Computed values

incoming N atom adsorbed on Mo(110) with 1.8 CH2CHCHCH2 per nm² already on the surface, 1.12 nm² cell by rev-vdW-DF2 (remark: the layer has a lower arrangement that the search missed) => shortest interfacial N–Mo bond, adsorbate N to surface Mo 1.96 angstrom